{"compound": "Co2Cu5Ni5", "space_group": "C2/m", "method": "optPBE-vdW", "total magnetic moment per atom [μB/atom]": 0.44}
{"compound": "Cu3Ir4", "space_group": "I4/mmm", "method": "LDA", "density of states N(E) averaged over approximately EF ± 0.2 eV [states/eV per atom]": 0.853}
{"compound": "Ca8Pd6CuAg", "space_group": "Fmm2", "method": "OFR2", "density of states N(E) averaged over approximately EF ± 0.4 eV [states/eV per atom]": 0.366}
{"compound": "Ni5B2", "space_group": "Cmmm", "method": "HSE06", "calculated bandgap [eV]": 0.00}
{"compound": "LaGaWO6", "space_group": "P312", "method": "PBEsol", "orientationally averaged effective hole mass (harmonic average) [m_e]": 2.214}
{"compound": "ordered Cd0.75Zn0.25Se", "space_group": "R3m", "method": "HSE06", "elastic stiffness constant C13 [GPa]": 35.46, "elastic stiffness constant C33 [GPa]": 91.73, "elastic stiffness constant C44 [GPa]": 15.92, "Poisson's ratio (Voigt–Reuss–Hill average)": 0.343, "longitudinal wave velocity of the polycrystalline aggregate [km s⁻¹]": 3.761, "vt (polycrystal) [km s⁻¹]": 1.839}
{"compound": "Co5NiCu4", "space_group": "P3m1", "method": "optB88-vdW", "remark": "doubtful: it includes the strain energy of another functional's geometry", "enthalpy of formation [eV per atom]": 0.09}
{"compound": "ordered In0.25Ga0.75P0.25As0.75", "space_group": "P3m1", "method": "M06", "calculated direct band gap [eV]": 1.150}
{"compound": "ordered NbPdSi0.75Ge0.25", "space_group": "Pm", "system": "-2.4% [010] uniaxial strain", "method": "r2SCAN", "cell length a [Å]": 6.560, "lattice parameter b [Å]": 3.671, "unit cell dimension c [Å]": 7.577, "ρ [g/cm3]": 8.683, "average nearest-neighbour interatomic distance [Å]": 2.507, "minimum distance from Pd to its nearest neighbors [Å]": 2.383}
{"compound": "ZrVS3Se", "space_group": "Pm", "method": "HISS", "remark": "doubtful: the run may have ended in a false, metastable or unconverged electronic or spin state", "calculated bandgap [eV]": 0.00}
{"compound": "C24H18N6", "space_group": "P-1", "system": "biaxially strained by +2.4% in the (010) plane, cell otherwise fixed", "method": "HSE06+D3", "average nearest-neighbour interatomic distance [Å]": 1.153, "minimum distance from H to its nearest neighbors [Å]": 1.017, "maximum distance from H to its first-shell neighbors [Å]": 1.093}
{"compound": "BaAgBiS3", "space_group": "P2_1/m", "method": "MACE-MPA-0 (machine-learned potential)", "volume [Å3/atom]": 27.2}
{"compound": "Cs2Rb2KCuSb2", "space_group": "R-3m", "system": "(10-10) plane strained biaxially by +2%", "method": "r2SCAN", "orientationally averaged effective hole mass (harmonic average) [m_e]": 1.630, "strain energy [meV per atom]": 2.537, "mean in-plane normal stress in the tension-positive convention [GPa]": 0.517}
{"compound": "orthorhombic ZnSiN2", "space_group": "Pna2_1", "method": "r2SCAN", "calculated direct band gap [eV]": 4.193}
{"compound": "MnNi2Pd2Cu3", "space_group": "P4mm", "method": "PBEsol", "cell length a [Å]": 3.768, "unit cell dimension c [Å]": 6.817, "ρ [g/cm3]": 9.878, "average nearest-neighbour interatomic distance [Å]": 2.495}
{"compound": "C17H10N5O8S4", "space_group": "P-1", "method": "rVV10", "remark": "doubtful", "effective mass of electrons [m_e]": 6.83}